r²SCAN gives Na3CrF6 (space group P-31c, trigonal) an enthalpy of formation of -3.09 eV/atom. MACE-MPA-0 (machine-learned potential) gives Cd2ZnSe2Te (space group P3m1, trigonal) an enthalpy of formation of -0.60 eV/atom. r²SCAN predicts that Ta4ReWMnCr (space group Pmm2) has an enthalpy of formation of -0.14 eV/atom. TM predicts that Lu2AuCu (space group Pmc21, orthorhombic) (remark: doubtful: it includes the strain energy of another functional's geometry) has an enthalpy of formation of -0.46 eV/atom. MACE-MPA-0 (machine-learned potential) predicts that CsNiBr3 (space group P63/mmc, hexagonal) has an enthalpy of formation of -1.10 eV/atom. TM gives Ti4MoRh3 (space group P4/mmm, tetragonal) (remark: doubtful: it includes the strain energy of another functional's geometry) an enthalpy of formation of -0.62 eV/atom. r²SCAN predicts that Er2Pt2In (space group P4/mbm, tetragonal) has an enthalpy of formation of -1.18 eV/atom. MS-PBEl predicts that La2CoAg (space group P21/m, monoclinic) (remark: doubtful: it includes the strain energy of another functional's geometry) has an enthalpy of formation of -0.15 eV/atom. HSE predicts that CdZn5SSe5 (space group P3m1, trigonal) has an enthalpy of formation of -0.85 eV/atom. SevenNet-l3i5 (machine-learned potential) gives Mg4CdZnS6 (space group P2/m, monoclinic) an enthalpy of formation of -1.09 eV/atom. r²SCAN gives Ba3W2O9 (space group R-3m) an enthalpy of formation of -2.94 eV/atom. HSE predicts that Mg3Cd3Se2Te4 (space group P3m1, trigonal) has an enthalpy of formation of -0.90 eV/atom.